SnGe$_6$SeS$_4$Te$_2$ in Imm2 was studied in DFT-r2SCAN (remark: doubtful: the cell and its end members may not have kept one structure), where its formation energy referenced to the Imm2 phases of SnGe$_6$Se$_5$Te$_2$ and SnGe$_6$S$_5$Te$_2$ equals 6.679 meV per atom.